With r2SCAN, we obtain for Ca3ZnO4 (space group Pm) a Ca-site bond length averaged over the 4 nearest neighbours of 2.278 Å.